compound	system	theory	remark	nearest-neighbour distance from the molecule's Mo to inhibitor S [Å]	Δz of the precursor's Mo from the undisturbed layer's top heavy atom, positive above it [Å]	adsorbate net charge from Bader analysis [e]
a-Al2O3 slab with 7.2 surface OH per nm²	MoO2Cl2 adsorbed on a full inhibitor layer of 1,2-ethanedithiol (bound by ethanedithiol + OH* → C2H5S2* + H2O; 2.7 per nm²), slab cell with a surface area of 1.11 nm²	r2SCAN+rVV10	one patch of a glass that a learned potential made; the slab has a lower form	2.53	-1.3	-0.31